First-principles data

According to DD-RSH-CAM, K on Sb's site in rhombohedral Sb2Te3 (R-3m) has a K–Te nearest-neighbour bond length for charge -2 of 3.28 Å and a Δr(K) from the lattice site, q = -2 of 0.07 Å.